First-principles data

According to rev-vdW-DF2//r2SCAN+rVV10, the reaction O-Mn(C5H5)* + NH3 → O-Mn(NH2)* + CpH (co-reactant's ligand exchange; following O-H* + MnCp2 → O-Mn(C5H5)* + CpH; the grafted Mn is bonded to one O and one OH of the surface) on alpha-cristobalite SiO2 (101) surface, single silanol coverage 4.9 /nm² (1.63 nm² surface cell) (remark: r2SCAN+rVV10 missed its lab check on barriers; the reference surface isn't in its lowest form) has a surface reaction barrier from the adsorbed reactant, E_act of 1.22 eV, an energy of the transition state above the separated reactants of 0.34 eV, an activation energy of the reverse reaction starting from the adsorbed products of 0.56 eV and a max(Ej − Ei) over all states i and later states j of the reaction path, including the desorbed state of 1.29 eV.
At the rev-vdW-DF2//r2SCAN+rVV10 level, the etch step (*Ge)(*GeH)2GeH + CF2(g) → (*Ge)(*GeH)GeH-CF2-*GeH (CF2 inserting into the Ge-Ge chain bond) on slab of Ge(110) whose top-layer atoms are each capped with one H (1.36 nm² surface cell) (remark: r2SCAN+rVV10 missed its lab check on barriers; a barrierless path may exist) shows an E(TS) − E(adsorbed reactants) of 0.52 eV, a ΔETS vs. isolated reactants of 0.37 eV, a reverse activation energy of 1.52 eV and an overall forward barrier (maximum energy rise between any two states in reaction order) of 0.52 eV.
According to r2SCAN+rVV10, the ligand transfer F* + SiHCl(CH3)2 → Cl* + SiHF(CH3)2, which hands Cl to a top Y atom (originally bonded to 3 O and 3 F) on fluorinated (111) surface of cubic bixbyite Y2O3, 3.1 F atoms/nm² (1.94 nm² surface cell) (remark: this method missed its lab check on barriers; the reagent may bind far more strongly at the surface's O) has a forward activation barrier starting from the adsorbed reactant of 1.02 eV and a largest cumulative energy rise from any state to a later one on the reaction and desorption pathway of 1.02 eV.
At the RPBE//r2SCAN+rVV10 level, the etch step (*N)2(*NH)SiCl + HF(g) + H2O(g) → (*N)2(*NH)SiF + HCl(g) + H2O(g) (HF replacing Cl, with H2O as the proton's relay) on β-Si3N4(0001) with Cl and NH coverages of 6.0 and 6.0 nm⁻² (1.50 nm² surface cell) (remark: r2SCAN+rVV10 missed its lab check on barriers) shows an E(TS) − E(adsorbed reactants) of 1.58 eV, a ΔETS vs. isolated reactants of 1.63 eV, a reverse barrier height measured from the adsorbed product state of 2.40 eV and a max(E_later − E_earlier) over all pairs of states on the reaction pathway, desorption included of 1.63 eV.
According to RPBE//r2SCAN+rVV10, the reaction SiH3* → SiH2* + H* (decomposition of an adsorbed fragment; the group's H moves to a surface Ge atom that is three or more bonds from its site, and its Si atom bonds to a surface Ge atom that is two bonds from its site) at the two atoms of one dimer (Ge-SiH3 and Sn-H) on otherwise clean Ge(001)-2×1 (2.56 nm² cell) (remark: r2SCAN+rVV10 missed its lab check on barriers; a bare dimer is flat rather than buckled in some state; a spin crossing wasn't calculated; a structure isn't fully relaxed) has a reaction barrier of 1.44 eV and a reverse activation energy of 0.79 eV.
At the HSE06-D3(BJ)//r2SCAN+rVV10 level, the reaction Si-H* + Ge2H6 → Si-GeH3* + GeH4 (ligand exchange on a hydrogen-ended surface; GeH3 = germyl) on Si(100)-2×1 slab with the dangling bond of every dimer atom saturated by one H (1.18 nm² supercell) (remark: not checked against measurements) shows an E(TS) − E(adsorbed reactants) of 2.46 eV, a ΔETS (vs. separated reactants) of 1.92 eV, an Ea,rev (from adsorbed products) of 1.05 eV and an overall barrier Eb (biggest climb from any state to a downstream state, up to and including desorption) of 2.46 eV.
At the HSE06-D3(BJ)//r2SCAN+rVV10 level, the etch step (*Ge)2(*SiH)Ge• + COF2(g) → (*Ge)2(*SiH)GeF + COF(g) (the dangling bond taking F from COF2) on (100)-oriented Si0.5Ge0.5 with a 2×1 surface whose dimer atoms each carry one H (1.22 nm² surface cell) (remark: this method missed its lab check on barriers; one random arrangement of the alloy; semilocal DFT tends to lower or remove radicals' barriers) shows an E(TS) − E(adsorbed reactants) of 1.46 eV, a ΔETS vs. isolated reactants of 1.25 eV, a reverse barrier height measured from the adsorbed product state of 0.93 eV and a max(E_later − E_earlier) over all pairs of states on the reaction pathway, desorption included of 1.46 eV.
At the r2SCAN+rVV10 level, the reaction H2(g) + Cl* → H* + HCl(g) (exchange with a surface group; the molecule's H atom bonds to the surface group's Cl atom, and the rest of the molecule stays on the surface) at a surface Ga atom on otherwise bare GaSb(110) (Sb-H at a neighbouring site, 1.58 nm² periodic surface cell) (remark: not checked against measurements) shows a surface reaction barrier from the adsorbed reactant, E_act of 0.93 eV, an energy of the transition state above the separated reactants of 0.84 eV, an activation energy of the reverse reaction starting from the adsorbed products of 0.20 eV and a max(Ej − Ei) over all states i and later states j of the reaction path, including the desorbed state of 1.25 eV.
According to r2SCAN+rVV10, the etch step CH3Cl(g) → CH3 (on 1 O) + Cl (on 1 Al) (CH3Cl breaking its C-Cl bond) on bare α-Al2O3(1-102) (1.22 nm² cell) (remark: not checked against measurements) has an E(TS) − E(adsorbed reactants) of 1.56 eV, a ΔETS vs. isolated reactants of 0.75 eV and a reverse activation energy of 1.95 eV.
According to ωB97M-V//r2SCAN+rVV10, the ligand transfer F* + SiCl(CH3)3 → Cl* + SiF(CH3)3, which hands Cl to a top Ga atom (originally bonded to 3 F and 2 O) on (010) surface of fluorinated β-Ga2O3, 11.6 F atoms/nm² (1.37 nm² surface cell) (remark: r2SCAN+rVV10 missed its lab check on barriers; the surface is metastable, as it has a lower form) has a forward activation barrier starting from the adsorbed reactant of 0.68 eV, a ΔETS (relative to the separated reactants) of -0.35 eV and an Ea,rev (from the adsorbed products) of 1.37 eV.
According to rev-vdW-DF2//r2SCAN+rVV10, the reaction Si-H* + SiH3(NiPr2) → Si-SiH3* + HNiPr2 (ligand exchange on a hydrogen-ended surface) on H-saturated 4H-SiC(0001) surface, one H per top Si (0.98 nm² supercell) (remark: not checked against measurements; a lower path may exist; on the hexagonally stacked one of this polytype's two terraces) has an E(TS) − E(adsorbed reactants) of 1.88 eV, a ΔETS (vs. separated reactants) of 1.44 eV, an Ea,rev (from adsorbed products) of 1.52 eV and an overall barrier Eb (biggest climb from any state to a downstream state, up to and including desorption) of 1.88 eV.
At the r2SCAN+rVV10 level, the reaction O-GaCl2* + H2O → O-GaCl(OH)* + HCl (co-reactant's ligand exchange; following O-H* + GaCl3 → O-GaCl2* + HCl; the grafted Ga is bonded to one O and one OH of the surface) on hydroxylated bixbyite In2O3(111), with 3.4 bridging OH per nm² (1.78 nm² cell) (remark: this method missed its lab check on barriers; a lower path may exist; the barrier may be largely the molecule's release from another site) shows a surface reaction barrier from the adsorbed reactant, E_act of 1.44 eV, an energy of the transition state above the separated reactants of 0.30 eV, a reverse barrier from an intermediate of 0.15 eV and a max(Ej − Ei) over all states i and later states j of the reaction path, including the desorbed state of 1.77 eV.
According to r2SCAN+rVV10, the ligand transfer F* + BBr3 → Br* + BFBr2, which hands Br to a top Li atom (originally bonded to 5 F) on LiF(100) slab (1.18 nm² surface cell) (remark: this method missed its lab check on barriers; a lower path may exist; the saddle may be that of another motion) has a forward activation barrier starting from the adsorbed reactant of 0.49 eV, a ΔETS (relative to the separated reactants) of -0.34 eV and a reverse barrier (from the adsorbed state) of 0.52 eV.
At the rev-vdW-DF2//r2SCAN+rVV10 level, the ligand transfer O* + SOCl2 → O-SOCl* + Cl*, which hands Cl to a top La atom (originally bonded to 6 O) on pristine (0001) facet of h-La2O3 (1.20 nm² surface cell) (remark: not checked against measurements; a lower path may exist) shows a forward activation barrier starting from the adsorbed reactant of 0.05 eV, a ΔETS (relative to the separated reactants) of -0.74 eV, a reverse activation energy of 1.27 eV and a largest cumulative energy rise between any state and a later one on the reaction pathway of 0.05 eV.
At the RPBE//r2SCAN+rVV10 level, the reaction OH* + tBuOH → OtBu* + H2O (surface group's replacement) on hydroxylated monoclinic HfO2(-111), with 2.3 terminal OH and 2.3 bridging OH per nm² (1.31 nm² cell) (remark: not checked against measurements; a lower path may exist; the barrier may be largely the molecule's release from another site) shows an E(TS) − E(adsorbed reactants) of 0.45 eV, a ΔETS (vs. separated reactants) of 0.27 eV, an Ea,rev (from adsorbed products) of 0.04 eV and an overall barrier Eb (biggest climb from any state to a downstream state, up to and including desorption) of 0.50 eV.
At the rev-vdW-DF2//r2SCAN+rVV10 level, the ligand transfer F* + In(CH3)3 → CH3* + InF(CH3)2, which hands CH3 to a top Hf atom (originally bonded to 6 F) on HfF4(100) slab (1.52 nm² surface cell) (remark: r2SCAN+rVV10 missed its lab check on barriers) shows a forward activation barrier starting from the adsorbed reactant of 0.06 eV, a ΔETS (relative to the separated reactants) of -0.71 eV and an Ea,rev (from the adsorbed products) of 0.09 eV.